First-principles data

| crystal | symmetry | system | method | remark | result |
|---|---|---|---|---|---|
| triclinic AsCaFeO5 | P-1 | - | r2SCAN+U | - | density 4.57 g cm⁻³ |
| monoclinic Cd2MgTe3 | Cc | Cu at an interstitial site (Cu_{i}) | r2SCAN+rVV10, against HSE06's band edges | - | donor ionization energy 0.05 eV; acceptor transition level relative to the valence band maximum 2.10 eV; deepest defect level measured from the nearest band edge 0.05 eV |
| trigonal AgBa6Pd2 | P-31m | (10-12) surface | DFT-r2SCAN | - | E_surf 0.4 J m-2 |
| AgCu2GeTe4 | I-42m | - | r2SCAN+rVV10 | - | modulus of rigidity 16 GPa; modulus of elasticity in tension 44 GPa |
| MgZnSe2 | P-4m2 | Ge on Se's site | r2SCAN+rVV10, against HSE06's band edges | - | donor ionization energy 1.92 eV; acceptor transition level relative to the valence band maximum 1.66 eV; deepest defect level measured from the nearest band edge 1.28 eV |
| tetragonal Cu2TiV | P4/nmm | (001) surface | DFT-r2SCAN | - | E_surf 1.8 J m-2 |
| orthorhombic IrPrSn2 | Immm | - | DFT-r2SCAN | 4f moments left out | net magnetization 0.0 μB per atom |
| orthorhombic RhSiTi | Pnma | neutral missing Ti atom (v_{Ti}), at the Ti-rich extreme | DFT-r2SCAN | - | defect formation enthalpy ΔH_f 3.3 eV |